crystal, case, functional, remark, result
reaction Hf(cyclo[C(CH2)CHCHCHCH])(MeCp)* → Hf(MeCp)* + cyclo[C(CH2)CHCHCHCH]* on Hf/N-terminated HfN(100), -, RPBE//rev-vdW-DF2, "an adsorbate's ring lies on the surface, and has nearly left its metal; the barrier may be far too high, as the path may not begin at the reactant's lowest pose; DFT didn't follow the whole path", Ea from the adsorbed reactant 1.23 eV
the reaction RuCl2(CO)3* → RuCl2(CO)2* + CO* on Al-terminated RuAl(100) precovered with 13.0 H per nm², 1.07 nm² cell, optB88-vdW//rev-vdW-DF2, "the same calculation in rev-vdW-DF2 missed its lab check on clean surfaces' barriers; the layer rearranges into a higher form than its reference, and a lower one may exist; it may split as it lands; the barrier may be too high, as the path starts above the reactants' lowest state", Ea from the adsorbed reactant 0.74 eV
reaction NiCp2* → Ni(cyclo[CCHCHCHCH])(Cp)* + H* on Ni/Si-terminated NiSi(010) (axes b < a < c), -, r2SCAN+rVV10//rev-vdW-DF2, the same calculation in rev-vdW-DF2 missed its lab check, "Ea from the adsorbed reactant 0.93 eV; transition-state level on the energy profile, with the gas-phase reactant as zero -1.14 eV"
CH2NH2* → CHNH2* + H* step on the (101) face of Al/Cu-terminated θ-CuAl2, -, rev-vdW-DF2, this method missed its lab check, Ea from the adsorbed reactant 1.30 eV
reaction SiH3Cl* → SiH3* + Cl* on Si-terminated IrSi(011) (axes b < a < c) precovered with 8.9 Cl per nm², 1.57 nm² of surface per periodic cell, optB88-vdW//rev-vdW-DF2, "the same calculation in rev-vdW-DF2 missed its lab check on clean surfaces' barriers; the layer rearranges into a higher form than its reference, and a lower one may exist", "Ea from the adsorbed reactant 1.65 eV; Ea of the reverse step, with the products adsorbed apart as the reference 1.90 eV; transition-state level on the energy profile, with the gas-phase reactant as zero 1.31 eV"
the reaction H2O* → OH* + H* on Ir(211) precovered with 9.1 O per nm², 1.09 nm² cell, rev-vdW-DF2, this method missed its lab check on clean surfaces' barriers; the layer has a lower arrangement that the search missed; the search may have missed a lower arrangement of the layer, "Ea from the adsorbed reactant 1.35 eV; transition-state level on the energy profile, with the gas-phase reactant as zero 0.35 eV; difference in gas-referenced transition-state energy between the covered and clean surfaces (covered − clean) 0.46 eV"
SiH3CH3* → CH3* + SiH3* on tetragonal MoSi2(112) (Si-terminated) with 8.1 Cl/nm² preadsorbed, 1.24 nm² of surface per periodic cell, RPBE//rev-vdW-DF2, "the surface itself rearranges; the layer has a lower arrangement that the search missed; the layer rearranges into a higher form than its reference, and a lower one may exist; may include a further rebuilding of the surface; the reactant is unbound in this method, so this means little", Ea from the adsorbed reactant 3.43 eV
reaction AlH3(N(CH3)3)* → AlH3* + N(CH3)3* on Al/Ir-terminated IrAl(110) precovered with 6.8 Cl per nm², 1.02 nm² of surface per periodic cell, rev-vdW-DF2, this method missed its lab check on clean surfaces' barriers; it may split as it lands, Ea from the adsorbed reactant 0.89 eV
the reaction Mo(C6H6)* → Mo* + C6H6* on Mo(321), -, optB88-vdW//rev-vdW-DF2, "the same calculation in rev-vdW-DF2 missed its lab check; an adsorbate's ring lies on the surface, and has nearly left its metal", Ea from the adsorbed reactant 0.36 eV
elementary step Ru(acac)2(CO)2(ads) → Ru(acac)(CO)2(ads) + acac(ads) on NH-precovered Ru(0001) (3.8 NH/nm²), "1.59 nm² cell, acac: acetylacetonate", RPBE//rev-vdW-DF2, "DFT didn't follow the whole path; the reactant is unbound in this method, so this means little", Ea from the adsorbed reactant 0.75 eV
"F–H bond cleavage in adsorbed HF, leaving F* and H*, on CoSi2(110) with mixed Co/Si termination", -, RPBE//rev-vdW-DF2, -, "Ea from the adsorbed reactant 0.56 eV; transition-state level on the energy profile, with the gas-phase reactant as zero 0.51 eV"
the reaction Ti(C6H6)2* → Ti(C6H6)* + C6H6* on Si/Ti-terminated Ti5Si3(0001), -, r2SCAN+rVV10//rev-vdW-DF2, "the same calculation in rev-vdW-DF2 missed its lab check; run without spin, with rev-vdW-DF2's change with spin added", "Ea from the adsorbed reactant 0.72 eV; transition-state level on the energy profile, with the gas-phase reactant as zero -1.98 eV"
dissociation of Mo(HCl)(NH2)Cl4* into Mo(NH2)Cl4* and HCl* on Mo/N-terminated β-Mo2N(001), -, optB88-vdW//rev-vdW-DF2, the same calculation in rev-vdW-DF2 missed its lab check, Ea from the adsorbed reactant 0.04 eV
surface step Co(CO)3(NO)(ads) → Co(CO)3(ads) + NO(ads) on Al/Co-terminated CoAl(110) with a preadsorbed C2H5 coverage of 3.3 nm⁻², 0.91 nm² of surface per periodic cell, optB88-vdW//rev-vdW-DF2, "the same calculation in rev-vdW-DF2 missed its lab check on clean surfaces' barriers; the barrier may be too high, as the path starts above the reactants' lowest state; the program warned about an electronic state", "Ea from the adsorbed reactant 0.94 eV; transition-state level on the energy profile, with the gas-phase reactant as zero -2.35 eV"
elementary step PtF5* + * → PtF4* + F* on Pt(111), -, r2SCAN+rVV10//rev-vdW-DF2, the same calculation in rev-vdW-DF2 missed its lab check, Ea from the adsorbed reactant 0.60 eV
reaction Rh(cyclo[CCH2CH2CHCHCH2CH2CH])(acac)* → Rh(acac)* + cyclo[CCH2CH2CHCHCH2CH2CH]* on Rh(100), acac: acetylacetonate, optB88-vdW//rev-vdW-DF2, the same calculation in rev-vdW-DF2 missed its lab check; a much lower path may exist; DFT didn't follow the whole path, Ea from the adsorbed reactant 1.45 eV
cyclo[CCHCHCHCH]* ⟶ cyclo[CCCHCHCH]* + H* on Ni2Al3(10-11) with Al termination, -, r2SCAN+rVV10//rev-vdW-DF2, "the same calculation in rev-vdW-DF2 missed its lab check; the barrier may be far too high, as the path may not begin at the reactant's lowest pose", Ea from the adsorbed reactant 1.30 eV
reaction Co(Me-amd)2* → Co(CH3NC(CH3)NCH2)(Me-amd)* + H* on Co/Si-terminated CoSi(100) precovered with 3.8 I per nm², "1.56 nm² cell, Me-amd: N,N'-dimethylacetamidinate", rev-vdW-DF2, "this method missed its lab check on clean surfaces' barriers; the barrier may be far too high, as the path may not begin at the reactant's lowest pose; the search may have missed a lower arrangement of the layer", Ea from the adsorbed reactant 2.03 eV
elementary step MoF6* → MoF5* + F* on the F-precovered (14.8 per nm²) Si-terminated Mo3Si(110) surface, 1.35 nm² of surface per periodic cell, r2SCAN+rVV10//rev-vdW-DF2, "the same calculation in rev-vdW-DF2 missed its lab check on clean surfaces' barriers; the surface itself rearranges; the layer has a lower arrangement that the search missed; the saddle has no imaginary mode on a rigid slab; the layer rearranges into a higher form than its reference, and a lower one may exist; may include a further rebuilding of the surface", Ea from the adsorbed reactant 0.29 eV
splitting of surface-bound WO2Cl2 into adsorbed WO2Cl and one chlorine adatom on the silicon-terminated (112) face of tetragonal WSi2 precovered with 12.9 oxygen atoms per square nanometer, 1.24 nm² of surface per periodic cell, RPBE//rev-vdW-DF2, the surface itself rearranges; an adsorbed state may be short-lived; it may split as it lands; may include a further rebuilding of the surface, Ea from the adsorbed reactant 1.55 eV
reaction SiH4* → SiH3* + H* on Si-terminated PtSi(011) (axes b < a < c) precovered with 3.8 CH2CHCH2 per nm², 1.58 nm² of surface per periodic cell, rev-vdW-DF2, "this method missed its lab check on clean surfaces' barriers; the barrier may be too low, as DFT didn't follow the whole path", "Ea from the adsorbed reactant 0.59 eV; Ea of the reverse step, with the products adsorbed apart as the reference 1.08 eV; transition-state level on the energy profile, with the gas-phase reactant as zero 0.32 eV"
reaction NiCp(NO)* → Ni(NO)* + (Cp)* on Ni-terminated δ-Ni2Si(100) (axes b < a < c) precovered with 2.9 N(CH3)2 per nm², 1.05 nm² of surface per periodic cell, RPBE//rev-vdW-DF2, "the layer rearranges into a higher form than its reference, and a lower one may exist; an adsorbate's ring lies on the surface, and has nearly left its metal; the barrier may be too high, as the path starts above the reactants' lowest state; a lower path, on which other bonds change too, may exist", Ea from the adsorbed reactant 1.59 eV
the reaction Ni(dmap)2* → Ni(dmap)* + dmap* on Al/Ni-terminated NiAl(110) precovered with 11.0 H per nm², "1.64 nm² cell, dmap: 1-dimethylamino-2-propoxide", rev-vdW-DF2, "this method missed its lab check on clean surfaces' barriers; the barrier may be far too high, as the path may not begin at the reactant's lowest pose; the saddle has no imaginary mode on a rigid slab; the surface itself rearranges; a lower path may have been missed; DFT didn't follow the whole path", Ea from the adsorbed reactant 0.66 eV
the reaction AlH2(dmap)* → AlH2* + dmap* on Ni(111), dmap: 1-dimethylamino-2-propoxide, r2SCAN+rVV10//rev-vdW-DF2, "the same calculation in rev-vdW-DF2 missed its lab check; only an estimate, as no saddle converged; a reactant or product has no intact minimum; further bonds break past the saddle", "Ea from the adsorbed reactant 1.71 eV; transition-state level on the energy profile, with the gas-phase reactant as zero -1.03 eV"